Formula & Space group & Theory & Remark & Result \\
\hline
AlCuSSe & Pm, monoclinic & r2SCAN & - & mean electron effective mass 0.59 electron masses \\
Ca4MgS2Te3 & Imm2, orthorhombic & PBEsol+D3 & doubtful: it includes the strain energy of another functional's geometry & energy of mixing from Ca4MgS5 and Ca4MgTe5 in the Immm structure 59.57 meV/atom \\